wurtzite ZnO with Na on 4.17% of the cation sites and Al on 4.17% of the cation sites, stress-free, one quasi-random Zn44Na2Al2O48 cell
functional: r2SCAN+rVV10
average internal structural parameter u: 0.3802

amorphous InGaZnO4 (cooled at 270 K/ps), O atom (neighbours Ga at 1.84 Å (which has 4 O), In at 2.10 Å (5 O), In at 2.13 Å (6 O)), defect-free, quenched sample 8, 1 eV broadening, energy scale calibrated to ZnO's measured peak
functional: LAK with a full core hole on r2SCAN geometries
remark: such values missed their lab check; a learned potential made the glass
O K-edge absorption onset at a cross section of 0.25 Mb: 531.67 eV
center of gravity of the O K-edge absorption from 528 to 548 eV: 538.49 eV
photon energy of the 1st of 2 absorption maxima at the oxygen K edge: 533.4 eV
E$_{peak}$ (O K-edge XAS, 2nd of 2 peaks): 540.1 eV

a-In$_{2}$O$_{3}$:Cl_i, per-site values, averaged
functional: HSE06 + transition-state theory with r2SCAN prefactors
remark: a learned potential made the glass; not checked against measurements; a lower hop is often missed; one hop doesn't show how mobile it is
decimal logarithm of the per-second rate for Cl hopping to another site over the lowest barrier, charge -1, at 100 °C: -10.7
decimal logarithm of the per-second rate for Cl hopping to another site over the lowest barrier, charge -1, at 250 °C: -3.9
decimal logarithm of the per-second rate for Cl hopping to another site over the lowest barrier, charge -1, at 400 °C: -0.1

amorphous HfO$_{2}$ with 6.7 OH groups/nm², surface Hf atom (bonded to 6 O and H; 3.8 Å below the adsorbate-free surface's top heavy atom; one of 2 alike) beside intact adsorbed BH3, 0.84 nm⁻² coverage
functional: HSE06 ΔSCF on r2SCAN+rVV10 geometries
remark: its lab check passed, but had no case like this; one small patch, and a learned potential made the glass; its calibration, in a metal, may not carry over; less sure for a transition metal in a compound
Hf 4f7/2 binding energy (referenced to the vacuum level of the adsorbate-free surface, calibrated to one measured line): 20.50 eV

GeSe$_{2}$ in non-crystalline form, one CO2 molecule, closest guest–host pair O···Se at 3.00 Å, in one cell's bottleneck centred 2.28 Å from the nearest atom of the glass without the guest
functional: transition-state theory on r2SCAN+rVV10
remark: not checked against measurements; a learned potential made the glass; uncertain by an order of magnitude or more; a real film may be far more permeable
log₁₀ gas permeability in mol·m/(m²·s·Pa), that cell, dilute limit, 200 °C: -20.1
log₁₀ gas permeability in mol·m/(m²·s·Pa), that cell, dilute limit, 400 °C: -18.6

amorphous oxide of Ga and Zn in the atomic ratio 2:1, O atom (bonded to 2 Ga and 1 Zn; 3.33 Å from the defect) at an O vacancy (charge 0; the missing O was bonded to 2 Ga and 1 Zn; nearest metals Ga at 1.4 Å, Ga at 1.7 Å, Zn at 2.1 Å, Ga at 3.5 Å and Ga at 3.8 Å)
functional: DFT-r2SCAN
remark: not checked against measurements; a learned potential made the glass; with the core hole its sign may differ
initial-state ΔBE(O 1s) vs. the O mean in the defect-free film: 0.36 eV
O 1s BE shift (initial state only, same atom, defective minus pristine): 0.01 eV

amorphous oxide of In and Zn in the atomic ratio 1:1, O atom (bonded to 2 In and 2 Zn; 2.85 Å from the defect) at an O vacancy holding one H (charge +1; as H on metal; the missing O was bonded to 1 In and 3 Zn; nearest metals Zn at 2.0 Å, In at 2.2 Å, Zn at 2.3 Å, In at 3.0 Å and Zn at 3.1 Å)
functional: HSE06 on r2SCAN geometries
remark: such values missed their lab check; a learned potential made the glass; includes a lasting rearrangement of the glass
¹⁷O NMR quadrupolar coupling parameter C_Q: -1.49 MHz

diamond cubic Si (space group Fd-3m), Zn on Si's site next to interstitial Li, charge 0, spin 1/2, about C1 symmetry, nucleus: Si with 4 Si at 2.35 to 2.36 Å, 3.81 Å from the atom with the most spin
functional: DFT-HSE06
remark: probably depends on the cell's size; the isotropic part lacks core polarization
eigenvalue of A(²⁹Si) closest to zero: -3.10 MHz
²⁹Si hyperfine parameter A$_{2}$ (principal values ordered by magnitude): -3.26 MHz
²⁹Si A-tensor eigenvalue of greatest magnitude: -13.7 MHz

Rh(111) (clean), band of the torsion of CH3 bonded to two Rh (one mode per cell) at the reacting site after the step AlMe3 → AlMe2* + Me*, simulation cell of 1.0 nm²
functional: rev-vdW-DF2
remark: such values missed their lab check in r2SCAN+rVV10; the product may have lower forms
harmonic vibrational wavenumber ν̃: 292 cm-1

TiSi$_{2}$O$_{6}$ in non-crystalline form, one CO2 molecule, at one cell's bottleneck, in a ring of 1 Ti, 7 Si and 8 O atoms, centred 1.98 Å from the nearest atom of the undisturbed glass, closest contact C to O 2.42 Å
functional: transition-state theory on r2SCAN+rVV10
remark: not checked against measurements; a learned potential made the glass; for the intact gas, which may also react with the glass; uncertain by an order of magnitude or more; a real film may be far more permeable
log₁₀ gas permeability in mol·m/(m²·s·Pa), that cell, dilute limit, 200 °C: -27.1
log₁₀ gas permeability in mol·m/(m²·s·Pa), that cell, dilute limit, 400 °C: -23.8
log₁₀ gas permeability in mol·m/(m²·s·Pa), that cell, dilute limit, 900 °C: -20.4

bilayer of MoSSe (S-Mo-Se from the bottom) on MoSSe (Se-Mo-S from the bottom) with its upper layer shifted 1/6 of the cell's long diagonal from AbA AbA stacking, under a vertical pressure of 8 GPa, sites lettered from the bottom, anions in capitals, AbA BcB is at 1/3
functional: r2SCAN+rVV10
remark: not checked against measurements
stacking energy (enthalpy) relative to AbA BcB: 194.88 meV per unit cell
interlayer spacing d (between the facing atomic planes): 2.871 Å
change in electrostatic potential from the bottom vacuum to the top vacuum: -33.7 mV

the reaction Ru(hfac)2(CO)2* → Ru(CF3C(O)CC(CF3)O)(hfac)(CO)2* + H* on Ru(0001) precovered with 5.0 O per nm², 1.59 nm² cell, hfac: hexafluoroacetylacetonate
functional: harmonic transition-state theory on optB88-vdW//rev-vdW-DF2
remark: the same calculation in rev-vdW-DF2 missed its lab check on clean surfaces' barriers; the barrier may be too high, as the path starts above the reactants' lowest state; may be too fast, as any rise to the separated fragments isn't counted
log₁₀ of the forward rate constant k$_{f}$ (s⁻¹) at 200 °C: -1.1
log₁₀ of the forward rate constant k$_{f}$ (s⁻¹) at 300 °C: 1.3
log₁₀ of the forward rate constant k$_{f}$ (s⁻¹) at 400 °C: 2.9

Mo(110) (clean surface), surface Mo atom (bonded to 10 Mo, and to Hf of the adsorbate; 0.1 Å below the adsorbate-free surface's top heavy atom) beside intact adsorbed Hf(OEt)4, 0.65 nm⁻² coverage
functional: r2SCAN on r2SCAN+rVV10 geometries
Mo Bader charge (ground state): -0.32 e
atoms-in-molecules (AIM) charge on Mo with the core vacancy present and its charge counted: -0.78 e

zinc-blende ZnS, Bi$_\text{Zn}$
functional: DFT-HSE06
remark: spin-orbit coupling matters here, and is left out; the host's gap may be too narrow
(0/1+) level relative to the valence band maximum: 2.45 eV
(0/1+) level's depth below the conduction band minimum: 0.93 eV
(1-/0) level relative to the valence band maximum: 3.07 eV
(1-/0) level's depth below the conduction band minimum: 0.31 eV

amorphous Ga2O3, Ga atom (bonded to 5 O; 3.57 Å from the defect) at an O vacancy (charge +2; the missing O was bonded to 3 Ga; nearest metals Ga at 1.6 Å, Ga at 2.5 Å, Ga at 2.7 Å, Ga at 3.2 Å and Ga at 3.3 Å)
functional: DFT-r2SCAN
remark: such values missed their lab check; a learned potential made the glass
⁷¹Ga quadrupolar coupling constant C_Q: 24.5 MHz
EFG asymmetry parameter η: 0.70

clean p(2×2)-reconstructed Si$_{0.5}$Ge$_{0.5}$(100) surface with asymmetric dimers, surface Si atom (bonded to 2 Si and Ge, and to N of the adsorbate; 0.7 Å below the adsorbate-free surface's top heavy atom) beside intact adsorbed N2H4, 0.82 nm⁻² coverage
functional: r2SCAN ΔSCF on r2SCAN+rVV10 geometries
remark: one random arrangement of the alloy
Si 2p3/2 binding energy (referenced to the vacuum level of the adsorbate-free surface, calibrated to one measured line): 104.77 eV
E$_{B}$(Si 2p3/2) − E$_{B}$(substrate Si 2p3/2): 0.56 eV
initial-state contribution to the Si 2p3/2 core-level shift relative to the substrate peak: 0.38 eV
Si 2p3/2 final-state shift vs. the substrate line: 0.18 eV

SiO$_{2}$(101) (α-cristobalite, 4.9 single silanols/nm²), band of the Mo-O stretch of O bonded to Mo and Si (mixed with the Si-O stretch of O bonded to Mo and Si; bend of OH bonded to Si; one mode per cell) at the reacting site before the step O-MoCl4* + BEt3 → O-MoEtCl3* + BEt2Cl (earlier: MoCl5 binds at O-H and loses Cl as HCl), simulation cell of 1.6 nm²
functional: DFT-PBEsol
remark: not checked against measurements
I$_{IR}$ per cell (E ⊥ surface): 330 km/mol

the aqueous cleavage of the Al-P bond of Al(OH)2(H2O)-PH2 (a cluster model of AlP) by water, 3 further explicit waters, in pure water, hydrolysis
functional: DLPNO-CCSD(T)/CBS//B3LYP-D4 plus ωB97M-V/SMD solvation
remark: this method missed its lab check; includes the metal's uptake of water; the metal may hold too few waters
free energy of the pre-reaction complex with respect to the isolated reactants at 25 °C: -10.9 kJ/mol
free energy of the activated complex relative to the isolated reactants, Al-P rupture and H transfer, 25 °C: 40.5 kJ/mol
ΔG of the product complex vs. separated reactants (25 °C): -82.5 kJ/mol

aqueous Si-O scission with HF as the etching species (Si(OH)F$_{2}$-OSiH$_{3}$ cluster for SiO$_{2}$), no further explicit waters, etchant at 1 mol/L, associative path
functional: ωB97M-V/C-PCM//B3LYP-D4
remark: this method missed its lab check; in ωB97M-V/SMD it lies below a neighboring minimum, so is no barrier from that side
G(TS3, Si-O breaking) − ΣG(isolated reactants) at 25 °C: 18.6 kJ/mol

GaN (wurtzite), Zn content 8.33% and Hf content 8.33% of cation sites, (0001) epitaxial film, -2% biaxial strain, alloy modeled by one Ga$_{40}$Zn$_{4}$Hf$_{4}$N$_{48}$ SQS, polarization reversal of 48 formula units along the lowest path found without constraints
functional: DFT-PBEsol
remark: not checked against measurements
ferroelectric switching energy barrier: 108.8 meV per formula unit

Ge, S$_\text{Ge}$-O$_\text{i}$ associate, at the measured lattice, charge +1, spin 1/2, about C1 symmetry, nucleus: Ge with 4 Ge at 2.44 to 2.45 Å, 3.94 Å from the atom with the most spin
functional: DFT-HSE06
atomic spin population (Voronoi partitioning): 0.030 electrons
local s-channel spin population (PAW-sphere projection): 0.006 electrons
integrated p spin density inside the atomic PAW sphere: 0.010 electrons
atomic d spin population ρ$_{d}$ (PAW sphere): 0.002 electrons

clean GaAs(110) surface under +3.0% in-plane strain, reaction AsH3(g) → AsH2* + H* (dissociative adsorption; AsH2 goes to the Ga atom and H to the As atom) at two bonded surface atoms (bare Ga and bare As), surface supercell of 1.44 nm²
functional: r2SCAN+rVV10
remark: this method missed its lab check on barriers
ΔE‡ (from the adsorbed state): 1.10 eV
energy of the transition state above the separated reactants: 0.44 eV
E$_{a}$,rev: 1.25 eV

monoclinic ZrO2 (space group P21/c), interstitial N, net spin 0 μB at charge +5 and 1 μB at charge +4, in a metastable form at charge +5
functional: DFT-r2SCAN
remark: one charge is never the lowest (negative U); an unsure charge correction; one charge would lose its carrier to a band; the carrier changes its orbital on the way; the host also self-traps holes; from an extrapolated curve; such barriers missed their lab check, and real ones can be far lower
Marcus hole-capture barrier, q = +4: 0.52 eV

aqueous conversion of [Mg(C2H3O2)(OH)(H2O)4] (octahedral, singlet, ligand bound by 1 carboxyl O) to [Mg(C2H3O2)(OH)(H2O)3] (octahedral, singlet, ligand bound by 2 carboxyl O), balanced by liquid water; ligand, in any protonation state: acetate
functional: r2SCAN-D4/SMD//B3LYP-D4 with no outer waters
remark: not checked against measurements
standard Gibbs energy change (ΔG°, 25 °C): 1.1 kJ/mol